Simulation summary

gaseous Cu(nacnac)(N2) (name: (N,N'-dimethyl-2,4-pentanediiminato)(dinitrogen)copper) was studied in ωB97X-D3(BJ), where its shortest Cu-N distance (center to ligand) equals 1.878 Å, its longest Cu-N distance (center to ligand) equals 1.931 Å, its smallest N-Cu-N angle equals 103 degrees and its largest N-Cu-N angle equals 128 degrees.